Simulation summary

non-crystalline Al0.55Si0.45O1.364N0.241 was studied in r2SCAN (remark: a learned potential made the glass), where its low-frequency dielectric constant equals 6.78.

non-crystalline (Ta2O5)0.6(Nb2O5)0.3(Y2O3)0.1 was studied in r2SCAN (remark: a learned potential made the glass), where its low-frequency dielectric constant equals 18.4.

Within r2SCAN, amorphous Ge11Sb11Se66Te12 (remark: a learned potential made the glass) is found to have a low-frequency dielectric constant of 16.4.

Within r2SCAN, non-crystalline H46B35C14Si5 (1.789 g/cc) (remark: a learned potential made the glass) is found to have a low-frequency dielectric constant of 7.01.

Within r2SCAN, amorphous Ga35Si30W20Zn15 oxide (remark: a learned potential made the glass) is found to have a low-frequency dielectric constant of 7.51.

Within r2SCAN, non-crystalline Ge25Te55Se20 (at.%) (remark: a learned potential made the glass) is found to have a low-frequency dielectric constant of 19.0.

amorphous Hf88Ba12 oxynitride with 41% N was studied in r2SCAN (remark: a learned potential made the glass), where its low-frequency dielectric constant equals 23.3.

Within r2SCAN, non-crystalline (SiO2)0.784(Al2O3)0.136(CaO)0.08 (remark: a learned potential made the glass) is found to have a low-frequency dielectric constant of 5.20.

Within r2SCAN, amorphous Ge30S48Se22 (remark: a learned potential made the glass) is found to have a low-frequency dielectric constant of 6.58.

Within r2SCAN, non-crystalline (Al2O3)0.69(Y2O3)0.31 (remark: a learned potential made the glass) is found to have a low-frequency dielectric constant of 12.7.

Within r2SCAN, amorphous Si64B28Mg8 oxynitride with 26% N (remark: a learned potential made the glass) is found to have a low-frequency dielectric constant of 5.15.

Within r2SCAN, non-crystalline Si0.91Al0.09O1.081N0.582 (remark: a learned potential made the glass) is found to have a low-frequency dielectric constant of 6.04.

non-crystalline (SiO2)0.667(K2O)0.2(P2O5)0.093(Na2O)0.04 was studied in r2SCAN (remark: a learned potential made the glass), where its low-frequency dielectric constant equals 5.40.

non-crystalline Ge36Te32Se32 (at.%) was studied in r2SCAN (remark: a learned potential made the glass), where its low-frequency dielectric constant equals 15.4.

non-crystalline (Ta2O5)0.575(TiO2)0.425 was studied in r2SCAN (remark: a learned potential made the glass), where its low-frequency dielectric constant equals 21.5.

Within r2SCAN, non-crystalline Si0.72B0.22Ca0.06O0.452N0.918 (remark: a learned potential made the glass) is found to have a low-frequency dielectric constant of 6.68.

non-crystalline Si0.51B0.49O1.149N0.404 was studied in r2SCAN (remark: a learned potential made the glass), where its low-frequency dielectric constant equals 4.11.

Within r2SCAN, non-crystalline Ge21Sb15Te45Se19 (at.%) (remark: a learned potential made the glass) is found to have a low-frequency dielectric constant of 23.5.

Within r2SCAN, non-crystalline (Al2O3)0.282(SiO2)0.41(MgO)0.308 (remark: a learned potential made the glass) is found to have a low-frequency dielectric constant of 7.44.

Within r2SCAN, non-crystalline (Ga2O3)0.58(ZnO)0.319(In2O3)0.101 (remark: a learned potential made the glass) is found to have a low-frequency dielectric constant of 12.7.

Within r2SCAN, non-crystalline (HfO2)0.628(SiO2)0.309(Y2O3)0.064 (remark: a learned potential made the glass) is found to have a low-frequency dielectric constant of 13.3.

Within r2SCAN, amorphous Sb43Se57 (remark: a learned potential made the glass) is found to have a low-frequency dielectric constant of 29.3.

amorphous Si53Al47 oxide was studied in r2SCAN (remark: a learned potential made the glass), where its low-frequency dielectric constant equals 5.47.

non-crystalline As13Te31Se56 (at.%) was studied in r2SCAN (remark: a learned potential made the glass), where its low-frequency dielectric constant equals 19.5.

Within r2SCAN, non-crystalline Ge45As6Se49 (at.%) (remark: a learned potential made the glass) is found to have a low-frequency dielectric constant of 16.7.

B2O3-SiO2 glass (48.5 mol% SiO2, balance B2O3) was studied in r2SCAN (remark: a learned potential made the glass), where its low-frequency dielectric constant equals 3.49.

Within r2SCAN, non-crystalline Si0.9B0.1O1.254N0.464 (remark: a learned potential made the glass) is found to have a low-frequency dielectric constant of 4.43.

Within r2SCAN, non-crystalline (Ta2O5)0.472(La2O3)0.415(HfO2)0.113 (remark: a learned potential made the glass) is found to have a low-frequency dielectric constant of 20.9.

amorphous Ge16As5Se79 was studied in r2SCAN (remark: a learned potential made the glass), where its low-frequency dielectric constant equals 8.26.

Within r2SCAN, amorphous Zn61Ge30W9 oxide (remark: a learned potential made the glass) is found to have a low-frequency dielectric constant of 11.7.

Within r2SCAN, non-crystalline (Al2O3)0.336(B2O3)0.227(SiO2)0.438 (remark: a learned potential made the glass) is found to have a low-frequency dielectric constant of 5.36.

non-crystalline (Ga2O3)0.22(SiO2)0.341(WO3)0.244(ZnO)0.195 was studied in r2SCAN (remark: a learned potential made the glass), where its low-frequency dielectric constant equals 7.97.